DFT results

monoclinic MgZn2O3 [Pm], aluminum replacing zinc (Al_Zn) (site 4 of 4), 1 in 16 by PET-OMat-S (machine-learned potential) → ΔE_sub -3.18 eV
Ti8Si [I4/mmm] by N12 → calculated band gap Eg 0.00 eV
Mg4IrRhSn2 [P-6m2], neutral Sn vacancy (next to 3 Rh), 32-atom cell by HSE03 → D(E) averaged from about 0.4 eV below to about 0.4 eV above EF 0.382 states/eV per atom
VWMoRu [F-43m] by r2SCAN+SOC → enthalpy of formation -0.08 eV/atom
tetragonal MgHgSe2 [I-42d], (110) surface, 4.2 Å film by GGA-PBEsol → E_vac − E_VBM 5.84 eV
monoclinic K2CdSnS4 [C2] by r2SCAN0 → calculated maximum gap around the Fermi energy 3.978 eV, calculated gap between the highest occupied and lowest unoccupied levels 3.978 eV; vs measured: K2CdSnS4 (monoclinic): band gap 2.2 eV
rhombohedral Na2CdSnBr6 [R3], neutral bromine-on-sodium antisite defect (Br_Na) (site 1 of 2), 30-atom cell, from the pure elements by SevenNet-l3i5+D3(BJ) (machine-learned potential) → E_form 3.22 eV
cubic Ti3In [Fm-3m], neutral nitrogen interstitial (N_i), 32-atom cell by DFT-LDA (remark: doubtful) → net μ_spin per cell 9.201 μ_B
CuHg2AlSe4 [I-4] by TM → enthalpy of formation -0.33 eV/atom
tetragonal Cr2CoB2 [P4/mbm] by SevenNet-l3i5 (machine-learned potential) → modulus of rigidity (Hill average) 127.0 GPa, modulus of elasticity (Hill average) 332.6 GPa, c11 417.3 GPa, c12 211.1 GPa, c13 248.7 GPa, c33 369.7 GPa
cubic Ti2CoCu [Fm-3m], cadmium replacing copper (Cd_Cu), 1 in 8 by HSE → ΔE_sub 1.19 eV
monoclinic SnBiSbTe4 [P2/m], 2D slab, 2 layers by HSE → E_vac − E_VBM 5.04 eV
tetragonal Ag2CuSnSe4 [I-42m], (100) surface, 11.4 Å film by HSE → E_vac − EF 5.24 eV
monoclinic Ca6SeTe5 [C2/m] by r²SCAN → directional harmonic mean hole mass ⟨1/mh*⟩⁻¹ 0.366 m₀
rhombohedral Pt2NiAl3 [R3m] by HSE → D(E) averaged from about 0.4 eV below to about 0.4 eV above EF 0.347 states/eV per atom
tetragonal CaTaNbRu3 [I4/mmm] by mBEEF → volume per atom 17.1 Å³/atom
PtAl4Ge, (101)-oriented film, about 14 Å thick (on the ordered crystal's own axes) by HSE → D(E) averaged from about 0.2 eV below to about 0.2 eV above EF 0.157 states/eV per atom
stannite Cu2CdSiTe4 [I-42m], rhenium replacing cadmium (Re_Cd), 1 in 4 by r²SCAN → a 6.117 Å, lattice parameter c 11.82 Å
Sc3GeTe2 [C2/c], (010) surface, 18.1 Å film by HSE → calculated band gap Eg 0.00 eV
KNa2P [Pmmn], (100) surface, 4.9 Å film by GGA-PBEsol → electron affinity 2.32 eV
monoclinic ZrHf2Se5S [Cm] by r2SCAN+D3(BJ) → enthalpy of formation -1.62 eV/atom
Co2NiSi3, (11-20) film, about 8 Å thick ({110} on the underlying cubic axes), with Mn for the outermost Co by HSE → E_vac − EF 4.77 eV
cubic RbBaRhF6 [F-43m] by HSE → calculated maximum gap around the Fermi energy 4.642 eV, calculated gap between the highest occupied and lowest unoccupied levels 4.642 eV
rhombohedral Y8ZnTe4Se3 [R-3m], neutral tellurium-on-yttrium antisite defect (Te_Y) (next to 3 Se and 3 Te), 32-atom cell, from the pure elements by PET-MAD-S 1.6 (machine-learned potential) → E_form 1.94 eV
trigonal Pb5SnSe6 [P-3m1], neutral lead monovacancy (V_Pb) (site 2 of 3), 36-atom cell, from the pure elements by r²SCAN → E_form 1.96 eV
monoclinic Pd4AuIn [C2/m], (100) surface, 16.8 Å film by HISS → E_vac − EF 4.41 eV
cubic Rh3Sn [Pm-3m], (111) surface, 4.5 Å film by r²SCAN → D(E) averaged from about 0.2 eV below to about 0.2 eV above EF 1.047 states/eV per atom
hexagonal LaFe [P63/mmc] by GGA-PBEsol → a 3.941 Å, lattice parameter c 14.15 Å
monoclinic AgGaSTe [Cc], (010) surface, 4.2 Å film by HISS → E_vac − E_VBM 6.54 eV
triclinic iron tetranitride [P-1] by GGA-PBEsol → enthalpy of formation 0.30 eV/atom
tetragonal scandium monosilicate [I41/amd], neutral oxygen monovacancy (V_O) (4-fold site), 32-atom cell, from the pure elements by SevenNet-0 (machine-learned potential) → E_form 7.09 eV
tetragonal CrFe2GaC [P4/mmm] by r²SCAN → D(E) averaged from about 0.4 eV below to about 0.4 eV above EF 0.664 states/eV per atom, spin polarisation in the vicinity of the Fermi level -30.27 %, largest single-site spin moment (m_max) 2.234 μ_B